Calculated properties

oxygen on the (111) face of iridium by HSE06 (free layers: 2, layers: 4, spin orbit: False) (remark: may be unconverged) => adsorption-induced work-function shift ΔΦ at θ = 1/4 ML 0.23 eV